First-principles data

At the rev-vdW-DF2 level, atomic Cl adsorbed on TiN(111), with a full layer of O in the places of the next N (surface coverage 1.08 /nm²) (remark: an idealized termination; a bond of the surface opens) shows a shortest Cl(adsorbate)-Ti(surface) bond length of 2.20 angstrom. According to r2SCAN+rVV10, TiCl4 adsorbed on fluorinated anatase TiO2(001), with 4.7 terminal F per nm² (molecular adsorption, coverage 0.78 nm⁻²) (remark: the real surface's reconstruction is left out) has a shortest Cl(adsorbate)-Ti(surface) bond length of 2.45 angstrom, a shortest Ti(adsorbate)-O(surface) bond length of 1.87 angstrom and a largest change in Ti-Cl bond length on adsorption of 0.200 angstrom.